Within optB88-vdW//rev-vdW-DF2, SiClI3* → SiI3* + Cl* on the Si-terminated Mo3Si(110) surface (remark: not checked against measurements) is found to have a reaction energy with each species adsorbed separately of -0.23 eV.
Within r²SCAN+rVV10, WCl5 on fluorinated monoclinic HfO2(001) with F_br at 7.6 nm⁻² (non-dissociative adsorption, θ = 0.95 nm⁻²) (remark: one of several forms of this termination; the surface is metastable, as it has a lower form) is found to have a shortest bond length between an Cl atom of the adsorbate and an Hf atom of the surface of 2.55 Å, a shortest bond length between an W atom of the adsorbate and an O atom of the surface of 1.89 Å and a largest change in d(W–Cl) from the free to the adsorbed molecule of 0.380 Å.
Within rev-vdW-DF2//r²SCAN+rVV10, the reaction O-Ru(C5H5)* + H2O + H2O → O-Ru(OH)* + CpH + H2O (co-reactant's ligand exchange; following O-H* + RuCp2 → O-Ru(C5H5)* + CpH; the grafted Ru is bonded to one O and one OH of the surface) on α-cristobalite SiO2(101) with 4.9 single silanols per nm² (1.63 nm² cell) (remark: not checked against measurements) is found to have a co-adsorption energy of the two molecules in the initial state, with negative values meaning binding of -1.55 eV, an energy of the separated products relative to the separated reactants of 2.88 eV and a reaction energy at the most stable site found, from separated reactants to separated products of 2.71 eV.
Within r²SCAN+rVV10, monoclinic P21/c HfO2 with 12.5% cation-site Er doping and 3.12% of O sites vacant for charge compensation (zero pressure, one Hf28Er4O62 SQS) is found to have a mean Bader net atomic charge on erbium of 2.21 e, a mean Bader net atomic charge on hafnium of 2.71 e and a mean Bader net atomic charge on oxygen of -1.37 e.